Simulation summary

SnGeSe2 [R3m], temperature: 300 / r2SCAN+rVV10 / κ_L along the highest-κ direction at 300 K (r2SCAN, BTE): 1.38 W/m·K / isotope-pure κ_ph at T = 300 K, averaged over directions (BTE, r2SCAN): 1.26 W/m·K / 4-phonon to total scattering rate ratio for heat-carrying modes (phonon BTE, r2SCAN, 300 K): 11.0 % / Λ at κ_cum/κ_L = 0.5 (r2SCAN phonon BTE, 300 K): 4.2 nm / phononic thermal conductivity κ_ph parallel to the crystallographic a axis at 300 K from the BTE at the r2SCAN level: 1.38 W/m·K / κ_lat,b (300 K, BTE, r2SCAN): 1.38 W/m·K
K6Ta3Nb3O24B4 [P-62m] / r2SCAN / calculated E_g^dir: 2.88 eV
Mn2ReB(112) slab [Cmcm] / r2SCAN / work function φ: 4.6 eV
Na6Ni3Si34 [R-3m], temperature: 300 / r2SCAN (remark: without scattering by electrons; metallic, and in good metals electrons carry most of the heat; the lattice part leaves out scattering by electrons, so may be too high) / κ_L along the highest-κ direction at 300 K (r2SCAN, BTE): 4.55 W/m·K / isotope-pure κ_ph at T = 300 K, averaged over directions (BTE, r2SCAN): 4.04 W/m·K / phononic thermal conductivity κ_ph parallel to the crystallographic a axis at 300 K from the BTE at the r2SCAN level: 3.71 W/m·K / κ_lat,b (300 K, BTE, r2SCAN): 3.71 W/m·K / lattice thermal conductivity κ_L in the c direction at 300 K from the phonon BTE with the r2SCAN functional: 4.55 W/m·K
Ga4ZnP4S [Imm2] / HSE06 / calculated E_g^dir: 2.54 eV
In4Ta4O3CN2F16 [I4mm], spin-unpolarized / HSE06 / calculated E_g^dir: 4.11 eV / crystal density: 4.05 g/cm³
Y3AlTe6 [I41/amd] / r2SCAN / E_form: -1.4 eV atom⁻¹
Mn2GeSi(021) slab [P2_1] / r2SCAN / surface energy per unit area: 1.4 J/m2
zirconium nitride [P6_3/mmc], spin-orbit: if heavy / phonons alone in r2SCAN, at 300 K / ρ_ph(300 K) from r2SCAN with any SOC correction: 31.19 μΩ cm / electron λ_mfp (300 K, r2SCAN, any SOC correction applied): 17.5 nm
V8Th5Sr2O32 [P-4] / r2SCAN / E_form: -3.2 eV atom⁻¹
CdGe2As2Cl2 [P-3m1] / r2SCANh / magnetic moment: 0.0 μB per atom
LaRhAs [I41md] / r2SCAN / compression modulus: 113 GPa
Cd2Ge2AsP3 [P222_1] / r2SCAN / E_form: -0.2 eV atom⁻¹
nickel cobaltite [Imma] / r2SCAN / calculated band gap E_g: 0.0 eV
Zn2In2RhVO9 [Cmcm] / r2SCAN / V/N: 11 A^3/atom
SnBaGeAs2 [P4_2mc], temperature: 300, bands: hse06, carriers: electrons, doping: 19 / strained cells' stresses (r2SCAN) / AMSET input longitudinal modulus: 78 GPa
AlGaIr2 [Fm-3m] / r2SCAN+rVV10 / calculated band gap E_g: 0.0 eV
Sc3S4 [I4/mmm], temperature: 300 / r2SCAN+rVV10 / 4-phonon to total scattering rate ratio for heat-carrying modes (phonon BTE, r2SCAN, 300 K): 8.0 % / Λ at κ_cum/κ_L = 0.5 (r2SCAN phonon BTE, 300 K): 48.3 nm
CrFeSr2AsO3 [P4/nmm] / r2SCAN / crystal density: 5.52 g/cm³ / energy relative to competing phases: -32 meV/atom / cohesive energy E_c: 5.03 eV atom⁻¹
NdTeSe [P4/nmm] / r2SCAN+rVV10 / modulus of elasticity in shear: 30 GPa / elastic modulus (E): 77 GPa
CaGd2ThAs4 [P2/c] / r2SCAN+rVV10 (remark: the magnetic order is undecided) / highest magnetic moment on any atom: 7.03 μB / magnetisation μ_0M: 0.00 T / magnitude of the spin polarisation P at the Fermi energy: 0.00 % / energy gain of the FM state over the most stable alternative spin configuration: -2.4 meV per magnetic atom
ScMgLiTeSe2(01-15) slab [R3m] / r2SCAN / surface energy per unit area: 0.5 J/m2
TlNbSe3 [P212121] / r2SCAN+rVV10 / calculated E_g^dir: 0.39 eV
RhSc2CoTe2 [P-4m2] / r2SCAN / V/N: 19 A^3/atom
Ga3Zn2N4 [Amm2] / r2SCAN / calculated E_g^dir: 0.72 eV
VBaO3 [P6_3/mmc] / r2SCAN / V/N: 13 A^3/atom
CaSn2(OH)6 [R-3] / HSE06 / hole Fermi surface complexity factor (HSE06): 0.9 / HSE06 hole effective mass along the lightest direction: 0.89 mₑ / largest eigenvalue of the HSE06 hole effective mass tensor: 0.92 mₑ / minimum same-k energy spacing between the topmost valence band and the next near the valence band maximum in HSE06: 2.05 eV / assured N_v*K* for holes (HSE06): 0.9 / assured m*_DOS,h (HSE06): 0.88 mₑ
HfMgLi [P4/nmm] / r2SCAN / E_form: 0.0 eV atom⁻¹
Mn5HgTl2Rb2Te8 [Pba2] / r2SCAN+rVV10 / compression modulus: 23 GPa
calcium oxide / DD-r2SCANH / excess of the smallest direct bandgap over the fundamental bandgap at the DD-r2SCANH level: 0.43 eV
Ru2OCl6 [C2/m] / HSE06+D3 / V/N: 21 A^3/atom
WScB4 [P2/m], temperature: 600, bands: hse06 / Boltzmann transport at a constant relaxation time (r2SCAN's bands fitted to HSE06's, with spin-orbit coupling) / intrinsic (undoped) thermoelectric power at 600 K: -40 uV/K